First-principles data

With r2SCAN, we obtain for an O vacancy near the interface of SiO2 on Si0.5Ge0.5(001) strained to Si (5.7 Å into the amorphous SiO2 from interface 1, total charge 0, reaction: Si-Si + HF → Si-F + H-Si) (remark: one path at one site in one model; the reactants have a lower arrangement; not checked against measurements) a relative energy of the initial state (zero: separated neutral site and HF gas molecule) of -0.06 eV.